Computed values

harmonic transition-state theory on r²SCAN+rVV10//rev-vdW-DF2 run on Ir(hfac)(CO)2* → Ir(hfac)(CO)* + CO* on Ir(111) at 7.4 Si per nm² precoverage, 1.61 nm² cell, hfac: hexafluoroacetylacetonate (remark: the same calculation in rev-vdW-DF2 missed its lab check on clean surfaces' barriers; the surface itself rearranges; the barrier may be too high, as the path starts above the reactants' lowest state; may be too fast, as any rise to the separated fragments isn't counted) finished: log10 of the forward rate coefficient in s⁻¹ at 200 °C = -5.3, log10 of the forward rate coefficient in s⁻¹ at 300 °C = -1.9, log10 of the forward rate coefficient in s⁻¹ at 400 °C = 0.6
harmonic transition-state theory on rev-vdW-DF2 run on Si2H6* + F* → SiH3SiH2* + HF* on Mo(321) (10.8 F/nm² precoverage), surface cell area 1.11 nm² (remark: this method missed its lab check on clean surfaces' barriers; an adsorbate has partly split; an adsorbed state may be short-lived; it may split as it lands; the barrier may be far too high, as the path may not begin at the reactant's lowest pose) finished: log10 of the forward reaction rate per site in s⁻¹ at unit coverages and 200 °C = -9.3, log10 of the forward reaction rate per site in s⁻¹ at unit coverages and 300 °C = -4.9, log10 of the forward reaction rate per site in s⁻¹ at unit coverages and 400 °C = -1.9
harmonic transition-state theory on r²SCAN+rVV10//rev-vdW-DF2 run on decomposition of adsorbed CHCCHC to adsorbed CCHCC and adsorbed H on silicon-terminated HfSi(210) (indexed with b < c < a) (remark: the same calculation in rev-vdW-DF2 missed its lab check on barriers) finished: log10 of the forward rate coefficient in s⁻¹ at 200 °C = 1.2, log10 of the forward rate coefficient in s⁻¹ at 300 °C = 3.3, log10 of the forward rate coefficient in s⁻¹ at 400 °C = 4.9, log10 of the reverse rate constant in s⁻¹ at 300 °C, per site at unit coverages = 7.3
harmonic transition-state theory on r²SCAN+rVV10//rev-vdW-DF2 run on breakdown of CoH(PF3)2 already adsorbed on Co/Si-terminated CoSi2(110) into CoH(PF3)* and PF3* (remark: the same calculation in rev-vdW-DF2 missed its lab check on barriers) finished: log10 of the forward rate coefficient in s⁻¹ at 200 °C = 4.3, log10 of the forward rate coefficient in s⁻¹ at 300 °C = 5.9, log10 of the forward rate coefficient in s⁻¹ at 400 °C = 6.9, log10 of the reverse rate constant in s⁻¹ at 300 °C, per site at unit coverages = -3.3
harmonic transition-state theory on RPBE//rev-vdW-DF2 run on Si2Cl6* dissociation to 2 SiCl3* on Si-terminated C54-phase TiSi2(111) with a N(CH3)2 coverage of 3.7 nm⁻², surface cell area 1.36 nm² (remark: only an estimate, as no saddle converged; may be too fast, as any rise to the separated fragments isn't counted; the reactant is unbound in this method, so this means little) finished: log10 of the forward rate coefficient in s⁻¹ at 200 °C = -10.1, log10 of the forward rate coefficient in s⁻¹ at 300 °C = -5.7, log10 of the forward rate coefficient in s⁻¹ at 400 °C = -2.7
harmonic transition-state theory on r²SCAN+rVV10//rev-vdW-DF2 run on the reaction Al(CH3O)Cl* → AlCl* + CH3O* on Al-terminated D023-ZrAl3(110) (remark: the same calculation in rev-vdW-DF2 missed its lab check on barriers) finished: log10 of the forward rate coefficient in s⁻¹ at 200 °C = 4.8, log10 of the forward rate coefficient in s⁻¹ at 300 °C = 6.1, log10 of the forward rate coefficient in s⁻¹ at 400 °C = 6.9, log10 of the reverse rate constant in s⁻¹ at 300 °C, per site at unit coverages = 8.4
harmonic transition-state theory on RPBE//rev-vdW-DF2 run on the reaction Ru(CH2CHCHCH2)(CO)3* + O* → Ru(CH2CHCHCH2)(CO)2* + CO2* on Ru(0001) precovered with 10.1 O per nm², 1.59 nm² cell (remark: a ligand is bound by another atom than usual; the barrier may be too high, as the path starts above the reactants' lowest state; the barrier may be too low, as DFT didn't follow the whole path; a lower path may have been missed; may be too fast, as any rise to the separated fragments isn't counted) finished: log10 of the forward reaction rate per site in s⁻¹ at unit coverages and 200 °C = 3.5, log10 of the forward reaction rate per site in s⁻¹ at unit coverages and 300 °C = 5.6, log10 of the forward reaction rate per site in s⁻¹ at unit coverages and 400 °C = 7.1
harmonic transition-state theory on RPBE//rev-vdW-DF2 run on CH3N(CH)CH3* dissociating to N(CH3)2* + CH* on Al/Cu-terminated θ-CuAl2 (101) finished: log10 of the forward rate coefficient in s⁻¹ at 200 °C = 6.2, log10 of the forward rate coefficient in s⁻¹ at 300 °C = 7.5, log10 of the forward rate coefficient in s⁻¹ at 400 °C = 8.5, log10 of the reverse rate constant in s⁻¹ at 300 °C, per site at unit coverages = 1.8
harmonic transition-state theory on rev-vdW-DF2 run on the reaction HCOO* → HCO* + O* on Pt(111) (remark: this method missed its lab check on barriers) finished: log10 of the forward rate coefficient in s⁻¹ at 200 °C = -3.4, log10 of the forward rate coefficient in s⁻¹ at 300 °C = -0.6, log10 of the forward rate coefficient in s⁻¹ at 400 °C = 1.4, log10 of the reverse rate constant in s⁻¹ at 300 °C, per site at unit coverages = 4.5
harmonic transition-state theory on optB88-vdW//rev-vdW-DF2 run on reaction Al(N(CH3)2)2(acac)* → Al(N(CH3)2)(acac)* + N(CH3)2* on Al-terminated NiAl(100), acac: acetylacetonate (remark: the same calculation in rev-vdW-DF2 missed its lab check on barriers) finished: log10 of the forward rate coefficient in s⁻¹ at 200 °C = 7.5, log10 of the forward rate coefficient in s⁻¹ at 300 °C = 8.5, log10 of the forward rate coefficient in s⁻¹ at 400 °C = 9.2, log10 of the reverse rate constant in s⁻¹ at 300 °C, per site at unit coverages = 4.7, reactive sticking coefficient at 300 °C (log10) = 0.0
harmonic transition-state theory on optB88-vdW//rev-vdW-DF2 run on splitting of adsorbed WOCl4 into adsorbed WCl4 and one O adatom on the Si-terminated (112) face of tetragonal WSi2 precovered with oxygen at an areal density of 12.1 atoms/nm², surface cell area 1.24 nm² (remark: the same calculation in rev-vdW-DF2 missed its lab check on clean surfaces' barriers; the surface itself rearranges; it may split as it lands; the barrier may be far too high, as the path may not begin at the reactant's lowest pose; the layer rearranges into a higher form than its reference, and a lower one may exist; may include a further rebuilding of the surface; may be too fast, as any rise to the separated fragments isn't counted) finished: log10 of the forward rate coefficient in s⁻¹ at 200 °C = -13.1, log10 of the forward rate coefficient in s⁻¹ at 300 °C = -8.8, log10 of the forward rate coefficient in s⁻¹ at 400 °C = -5.8
harmonic transition-state theory on rev-vdW-DF2 run on reaction Hf(CpH)Cl* → HfCl* + CpH* on Hf/N-terminated HfN(100) (remark: this method missed its lab check on barriers; DFT didn't follow the whole path) finished: log10 of the forward rate coefficient in s⁻¹ at 200 °C = -2.6, log10 of the forward rate coefficient in s⁻¹ at 300 °C = 0.1, log10 of the forward rate coefficient in s⁻¹ at 400 °C = 2.0, log10 of the reverse rate constant in s⁻¹ at 300 °C, per site at unit coverages = 9.7
harmonic transition-state theory on rev-vdW-DF2 run on the reaction CH2C(O)CHC(C)O* → CH2C(O)CHCO* + C* on Rh(100) (remark: this method missed its lab check on barriers) finished: log10 of the forward rate coefficient in s⁻¹ at 200 °C = 4.2, log10 of the forward rate coefficient in s⁻¹ at 300 °C = 5.8, log10 of the forward rate coefficient in s⁻¹ at 400 °C = 6.9, log10 of the reverse rate constant in s⁻¹ at 300 °C, per site at unit coverages = -2.9
harmonic transition-state theory on rev-vdW-DF2 run on reaction Al(Me-amd)(CH3)* → Al(Me-amd)* + CH3* on Al/Cu-terminated η2-CuAl(001) (axes b < c < a), Me-amd: N,N'-dimethylacetamidinate (remark: this method missed its lab check on barriers) finished: log10 of the forward rate coefficient in s⁻¹ at 200 °C = -2.8, log10 of the forward rate coefficient in s⁻¹ at 300 °C = 0.5, log10 of the forward rate coefficient in s⁻¹ at 400 °C = 2.8, log10 of the reverse rate constant in s⁻¹ at 300 °C, per site at unit coverages = 6.7
harmonic transition-state theory on optB88-vdW//rev-vdW-DF2 run on reaction AlCpI2* → AlCpI* + I* on Al/Co-terminated CoAl(110) (remark: the same calculation in rev-vdW-DF2 missed its lab check on barriers; a bond is so stretched that an adsorbate may be little more than its pieces; an adsorbate's ring lies on the surface, and has nearly left its metal; close to its periodic image, so may depend on the cell's size) finished: log10 of the forward rate coefficient in s⁻¹ at 200 °C = 8.6
harmonic transition-state theory on r²SCAN+rVV10//rev-vdW-DF2 run on MoOCl4* + SiI3* → MoOCl3* + SiClI3* on the Si-terminated hexagonal MoSi2(10-11) surface (remark: the same calculation in rev-vdW-DF2 missed its lab check on barriers; the surface itself rearranges; an adsorbate has partly split; the path may rise further; only an estimate, as no saddle converged; further bonds break past the saddle) finished: log10 of the forward reaction rate per site in s⁻¹ at unit coverages and 200 °C = -10.2, log10 of the forward reaction rate per site in s⁻¹ at unit coverages and 300 °C = -6.2, log10 of the forward reaction rate per site in s⁻¹ at unit coverages and 400 °C = -3.4
harmonic transition-state theory on r²SCAN+rVV10//rev-vdW-DF2 run on the reaction NiCp(NO)* + H* → Ni(NO)* + CpH* on Ni(111) (remark: the same calculation in rev-vdW-DF2 missed its lab check on barriers; the path's real top is probably higher; only an estimate, as no saddle converged) finished: log10 of the forward reaction rate per site in s⁻¹ at unit coverages and 200 °C = -1.7, log10 of the forward reaction rate per site in s⁻¹ at unit coverages and 300 °C = 0.7, log10 of the forward reaction rate per site in s⁻¹ at unit coverages and 400 °C = 2.5
harmonic transition-state theory on rev-vdW-DF2 run on reaction CoCp2* → Co(cyclo[CCHCHCHCH])(Cp)* + H* on Co/Si-terminated CoSi(100) precovered with 2.6 N(CH3)2 per nm², surface cell area 1.56 nm² (remark: this method missed its lab check on clean surfaces' barriers; may be too fast, as any rise to the separated fragments isn't counted) finished: log10 of the forward rate coefficient in s⁻¹ at 200 °C = 10.0, log10 of the forward rate coefficient in s⁻¹ at 300 °C = 10.5, log10 of the forward rate coefficient in s⁻¹ at 400 °C = 10.8
harmonic transition-state theory on RPBE//rev-vdW-DF2 run on splitting of surface-bound SiH3CH3 into surface-bound SiH2CH3 and H on the Ni/Si-terminated (111) face of NiSi already carrying 2.6 PF3 adsorbates per square nanometer, surface cell area 1.16 nm² (remark: the reactant is unbound in this method, so this means little) finished: log10 of the forward rate coefficient in s⁻¹ at 200 °C = 5.2, log10 of the forward rate coefficient in s⁻¹ at 300 °C = 6.3, log10 of the forward rate coefficient in s⁻¹ at 400 °C = 7.1